| crystal | symmetry | system | method | result |
|---|---|---|---|---|
| ScSbS3 | R-3 | - | DD-r²SCANH with spin-orbit coupling | calculated band gap Eg 1.36 eV |
| ZrSn2N4 | Imma | (121) surface | r²SCAN+rVV10 | surface energy 1.79 J m-2 |